First-principles data

dissociation of adsorbed CH₃CH₂OH into adsorbed CH₃CH₂O and H on Cl-precovered Rh(111) (6.0 Cl atoms per nm²), 1.01 nm² surface supercell | harmonic transition-state theory on optB88-vdW//rev-vdW-DF2 (remark: the same calculation in rev-vdW-DF2 missed its lab check on clean surfaces' barriers; any barrier to entering the layer is left out) | log10 of the reactive sticking coefficient at 300 °C, neglecting site blocking by the layer -4.1
(CH₃)₃CNH₂* → CH₃C(CH₂)(CH₃)NH₂* + H* on EtCp-precovered Ru(0001) (1.9 EtCp/nm²), 1.59 nm² surface supercell | harmonic transition-state theory on RPBE//rev-vdW-DF2 (remark: any barrier to entering the layer is left out; may be too fast, as any rise to the separated fragments isn't counted) | log10 of the reactive sticking coefficient at 300 °C, neglecting site blocking by the layer -13.4
splitting of surface-bound Si₂H₆ into 2 surface-bound SiH₃ fragments on molybdenum(110) with a pre-existing bromine coverage of 3.6 atoms per nm², 1.12 nm² surface supercell | harmonic transition-state theory on rev-vdW-DF2 (remark: this method missed its lab check on clean surfaces' barriers; only an estimate, as no saddle converged; further bonds break past the saddle) | log10 of the reactive sticking coefficient at 300 °C, neglecting site blocking by the layer 0.0